Ba2PbSnO6 (P4/mmm) | PBE | formation energy per atom: -1.84 eV atom⁻¹
AgHfS2 (R3m) | SevenNet-l3i5 (machine-learned potential) | formation energy per atom: -0.92 eV atom⁻¹
rhombohedral CaSnNP (R3m) | PET-OMAD-S (machine-learned potential) | formation energy per atom: -0.39 eV atom⁻¹
tetragonal SnZnTe2 (I4/mcm) | PET-OMAD-S (machine-learned potential) | formation energy per atom: 0.06 eV atom⁻¹